Within DFT (PBEsol), cubic barium hafnium molybdenum oxide Ba2HfMoO6 [#225] is found to have an electronic density of states near the Fermi level (within about 0.4 eV) of 0.452 states/eV per atom, a spin polarization near E_F of 9.19 % and a max. atomic spin moment m_s of 0.169 Bohr magnetons.
Within DFT (r2SCAN), the point defect Ir_Pt[0] in tetragonal W-Ir-Pt compound W2Ir9Pt [#123] (48-atom cell) is found to have an electronic density of states near the Fermi level (within about 0.4 eV) of 0.638 states/eV per atom.
Within hybrid DFT (HSE06), a neutral Rh vacancy (next to 10 Rh and 2 Ru) in Ru5Rh7 [P2/m] (24-atom cell) is found to have an electronic density of states near the Fermi level (within about 0.4 eV) of 0.837 states/eV per atom.
The point defect Ta_Zr (17-fold site) in hexagonal zirconium cobalt antimonide Zr5CoSb3 [#193] (1 in 20) was studied in hybrid DFT (HSE06), where its electronic density of states near the Fermi level (within about 0.4 eV) equals 0.491 states/eV per atom.